| compound | symmetry | system | method | result |
|---|---|---|---|---|
| Y₄Ge₂N | I4/mmm, no. 139 | - | DFT (r2SCAN) | bulk modulus 89 GPa |
| NaLi3Si4O10 | C2/m | - | r²SCAN+rVV10 | density 2.49 g/cm³; energy above competing phases 31 meV/atom; cohesive energy 5.79 eV/atom |
| Be4WN4 | P3m1 | - | hybrid DFT (HSE06) | calculated least direct gap 1.27 eV; calculated band gap with spin-orbit coupling 1.14 eV |
| Zr5Pb3O | P63/mcm | (11-22) surface | DFT (PBEsol) | work function 3.8 eV |
| TiV₂ZnC₂ | P6₃/mmc, no. 194 | - | DFT (r2SCAN) | net magnetic moment 0.0 μB per atom |
| ZnWN₂ | P6₃/mmc, no. 194 | interstitial H | DFT (r2SCAN) | volume that one added H atom takes up 32.2 Å³; change of the cell's net moment with one H atom added 0.00 μB |
| Ag2CdGeO4 | I-42m | - | DFT (r2SCAN) | formation energy -1.0 eV per atom |
| Li₄MgPd₄Al(010) | Cmmm, no. 65 | sites: 2 | the study of adsorption in the RPA (on RPBE's orbitals and structures) | energy of H on one atom less that at its best other site, in the RPA -0.33 eV; energy of CO on one atom less that at its best other site, in the RPA 0.22 eV |
| ThCo₃ | R3̄m, no. 166 | - | DFT (r2SCAN) | net magnetic moment 0.0 μB per atom |
| calcium monoselenide (CaSe) | P6₃/mmc, no. 194 | - | the study of doping limits (r²SCAN, against HSE06's band edges) | p-type doping limit above the valence-band top -0.70 eV; n-type doping limit below the conduction-band bottom -0.47 eV; higher doping limit -0.47 eV |
| Pt₂Ti₉N₈ | R3̄m, no. 166 | - | DFT (r2SCAN) | energy above competing phases 44 meV/atom |
| Mg₂Zn₁₄Ge₁₆AsN₃₁ | P1, no. 1 | without spin polarization | DFT (r2SCAN) | volume 12 Å³ per atom |
| Ti₄Ir₂N₃ | P3̄m1, no. 164 | - | DFT (r2SCAN) | density 10.08 g/cm³; energy above competing phases 125 meV/atom; cohesive energy 6.72 eV/atom; states at Fermi level 0.41 per eV per atom |
| CrRhO₃ | R3̄, no. 148 | elements: metals | hybrid DFT (HSE06) | energy of the cheapest swap of two unlike atoms -0.27 eV |
| CaPtSiO₅ | P1̄, no. 2 | compare: mixture | LDA against the same mixture relaxed again | energy in LDA above the mixture of its competing phases 42 meV per atom |
| Cu₁₂AsSe₅ | P1, no. 1 | - | DFT (PBEsol) | formation energy -0.1 eV per atom |